Simulation summary

RhCo2 (P3m1)
functional: GGA-PBEsol
electronic density of states near the Fermi level (within about 0.4 eV): 1.176 states/eV per atom
spin polarization near the Fermi level: -18.07 %
largest on-site spin moment: 1.824 Bohr magnetons

BaPbNb$_{2}$O$_{6}$ (barium lead niobium oxide) (Fm$\bar{3}$m)
functional: r²SCAN
electronic density of states near the Fermi level (within about 0.4 eV): 0.290 states/eV per atom

Cr3Si (Pm-3n), Ga substituting for Si, 1 in 8
functional: GGA-PBE
electronic density of states near the Fermi level (within about 0.4 eV): 0.690 states/eV per atom

Nb$_{2}$CP MAX phase
functional: r²SCAN
electronic density of states near the Fermi level (within about 0.4 eV): 0.332 states/eV per atom

YTi$_{2}$Si$_{2}$ (yttrium titanium silicide) (P$\bar{3}$m1)
functional: GGA-PBE
electronic density of states near the Fermi level (within about 0.4 eV): 0.836 states/eV per atom
spin polarization near the Fermi level: 3.25 %
largest on-site spin moment: 0.495 Bohr magnetons

ordered Hf$_{0.5}$Zr$_{0.5}$N (C2/m), C-for-N substitution (next to 2 Hf and 4 Zr), 12.5% C
functional: GGA-PBEsol
electronic density of states near the Fermi level (within about 0.4 eV): 0.288 states/eV per atom

Nb$_{2}$SiC (P4/mmm)
functional: WC
electronic density of states near the Fermi level (within about 0.4 eV): 0.522 states/eV per atom

LaNi$_{2}$Ge$_{2}$ (lanthanum nickel germanide) (I4/mmm), neutral vacancy on the La sublattice, 25-atom cell
functional: DFT-LDA
remark: doubtful: the average over energy may be far from the value at the Fermi level itself, and can even change the other way
electronic density of states near the Fermi level (within about 0.4 eV): 0.749 states/eV per atom

A15 IrMo$_{3}$, Pt-for-Ir substitution, 12.5% Pt
functional: r²SCAN
electronic density of states near the Fermi level (within about 0.4 eV): 1.051 states/eV per atom

TaNbCo4 (F-43m), Ti substituting for Ta, 1 in 4
functional: GGA-PBEsol
electronic density of states near the Fermi level (within about 0.4 eV): 1.449 states/eV per atom
spin polarization near the Fermi level: -6.17 %

NiCoPd$_{6}$ intermetallic (P4/mmm)
functional: LDA (VWN)
electronic density of states near the Fermi level (within about 0.4 eV): 1.503 states/eV per atom
spin polarization near the Fermi level: -44.26 %
largest on-site spin moment: 2.031 Bohr magnetons

GeSb2Se2Te2 (R-3m)
functional: optB88-vdW
electronic density of states near the Fermi level (within about 0.4 eV): 0.273 states/eV per atom

NbSSe (P$\bar{6}$m2), neutral vacancy on the Nb sublattice (site 3 of 3), 36-atom cell
functional: GFN1-xTB (tight binding)
electronic density of states near the Fermi level (within about 0.4 eV): 1.102 states/eV per atom

A15 AuZr$_{3}$, Ag-for-Au substitution, 1 in 8
functional: GGA-PBEsol
electronic density of states near the Fermi level (within about 0.4 eV): 0.976 states/eV per atom

ScCoSn intermetallic (Fmmm)
functional: GGA-PBE
electronic density of states near the Fermi level (within about 0.4 eV): 0.993 states/eV per atom
spin polarization near the Fermi level: 7.99 %
largest on-site spin moment: 0.104 Bohr magnetons

L12 FePd$_{3}$
functional: GGA-PBEsol
electronic density of states near the Fermi level (within about 0.4 eV): 0.994 states/eV per atom
spin polarization near the Fermi level: -43.85 %
largest on-site spin moment: 3.267 Bohr magnetons
lab value: ordered moment = 3.1 μB (ordered, for Fe)

ordered Sn$_{0.75}$Si$_{1.25}$GeC (P3m1), neutral vacancy on the C sublattice (site 1 of 4), 48-atom cell
functional: GGA-PBEsol
electronic density of states near the Fermi level (within about 0.4 eV): 0.246 states/eV per atom

HfSeTe (P$\bar{6}$m2), under -0.5% of biaxial strain in the (0001) plane
functional: r²SCAN
electronic density of states near the Fermi level (within about 0.4 eV): 0.286 states/eV per atom

TaNbTiSi$_{6}$ (tantalum niobium titanium silicide) (P2), In-for-Si substitution (next to 1 Nb, 5 Si, 1 Ta and 3 Ti), 1 in 24
functional: r²SCAN
electronic density of states near the Fermi level (within about 0.4 eV): 0.270 states/eV per atom

fluorite-type PtAl2 (Fm-3m)
functional: GGA-PBEsol
remark: doubtful
electronic density of states near the Fermi level (within about 0.4 eV): 0.343 states/eV per atom

cubic CuKF$_{3}$
functional: revPBE+D3(BJ)
electronic density of states near the Fermi level (within about 0.4 eV): 0.330 states/eV per atom

C15b Laves phase Ni$_{4}$MgCa
functional: rSCAN
electronic density of states near the Fermi level (within about 0.4 eV): 0.861 states/eV per atom

Si$_{3}$CGe$_{2}$ (Cm), B-for-C substitution (site 2 of 2), 8.33% B
functional: DFT-LDA
electronic density of states near the Fermi level (within about 0.4 eV): 0.122 states/eV per atom

TaSi$_{5}$C$_{6}$ (P3m1), neutral vacancy on the Si sublattice (site 2 of 5), 48-atom cell
functional: GFN1-xTB (tight binding)
electronic density of states near the Fermi level (within about 0.4 eV): 0.269 states/eV per atom